{"compound": "dissociation of adsorbed CHOH into HCO* and H* on Si-terminated t-MoSi₂(112) (tetragonal)", "method": "r2SCAN+rVV10//rev-vdW-DF2", "remark": "the same calculation in rev-vdW-DF2 missed its lab check; the surface itself rearranges", "forward barrier E_a,fwd, referenced to the adsorbed reactant [eV]": 0.93}
{"compound": "the reaction SiF* → F* + Si* on Ru(0001)", "method": "r2SCAN+rVV10//rev-vdW-DF2", "remark": "the same calculation in rev-vdW-DF2 missed its lab check", "forward barrier E_a,fwd, referenced to the adsorbed reactant [eV]": 1.81}
{"compound": "the reaction CuCl* → Cu* + Cl* on Al-terminated θ-CuAl2(001) precovered with 15.7 Al per nm²", "system": "1.46 nm² cell", "method": "RPBE//rev-vdW-DF2", "remark": "the surface itself rearranges; an adsorbed state may be short-lived; it may split as it lands", "forward barrier E_a,fwd, referenced to the adsorbed reactant [eV]": 0.05}
{"compound": "*Ir(C₂H₄) → *Ir + *C₂H₄ on Ir(111)", "method": "rev-vdW-DF2", "remark": "this method missed its lab check", "forward barrier E_a,fwd, referenced to the adsorbed reactant [eV]": 1.09}
{"compound": "SiN(C(CH₃)(NCH₃))(CH₃)* + H* formation from SiHN(C(CH₃)(NCH₃))(CH₃)* on a (111)-oriented Ni surface", "method": "RPBE//rev-vdW-DF2", "forward barrier E_a,fwd, referenced to the adsorbed reactant [eV]": 0.85}
{"compound": "elementary step CH₃CCH* + * → CH₂CCH* + H* on Mo(110)", "method": "r2SCAN+rVV10//rev-vdW-DF2", "remark": "the same calculation in rev-vdW-DF2 missed its lab check", "forward barrier E_a,fwd, referenced to the adsorbed reactant [eV]": 0.70, "energy of the activated complex relative to the reactant in the gas phase [eV]": -3.66}
{"compound": "the reaction CCHCHCHCHC* → CHCHCHC* + CHC* on Si-terminated C54-TiSi2(111)", "method": "RPBE//rev-vdW-DF2", "remark": "the barrier may be far too high, as the path may not begin at the reactant's lowest pose", "forward barrier E_a,fwd, referenced to the adsorbed reactant [eV]": 1.14}
{"compound": "decomposition of surface-bound cyclopentadienyl into an adsorbed CCHCHCHCH ring and one hydrogen adatom on the aluminum-terminated (110) face of Al₃Ti", "method": "rev-vdW-DF2", "remark": "this method missed its lab check", "forward barrier E_a,fwd, referenced to the adsorbed reactant [eV]": 1.02}
{"compound": "the reaction Hf(HCl)NCl2* → HfNCl2* + HCl* on Hf/N-terminated HfN(100)", "method": "optB88-vdW//rev-vdW-DF2", "remark": "the same calculation in rev-vdW-DF2 missed its lab check; freeing the products takes more than this barrier; a reactant or product has no intact minimum", "forward barrier E_a,fwd, referenced to the adsorbed reactant [eV]": 0.05}
{"compound": "the reaction SiI2OCH3* → CH3O* + SiI2* on Si-terminated NbSi2(10-12)", "method": "optB88-vdW//rev-vdW-DF2", "remark": "the same calculation in rev-vdW-DF2 missed its lab check", "forward barrier E_a,fwd, referenced to the adsorbed reactant [eV]": 0.26}
{"compound": "the reaction Ru(CH3NC(CH3)NCH2)* → Ru* + CH3NC(CH3)NCH2* on Ru/Si-terminated CsCl-type RuSi(110)", "method": "r2SCAN+rVV10//rev-vdW-DF2", "remark": "the same calculation in rev-vdW-DF2 missed its lab check; the saddle is mainly another motion than the bond's breaking", "forward barrier E_a,fwd, referenced to the adsorbed reactant [eV]": 1.45}
{"compound": "the reaction CH3NCH* → CH3N* + CH* on Si-terminated Mo3Si(110)", "method": "optB88-vdW//rev-vdW-DF2", "remark": "the same calculation in rev-vdW-DF2 missed its lab check", "forward barrier E_a,fwd, referenced to the adsorbed reactant [eV]": 0.92}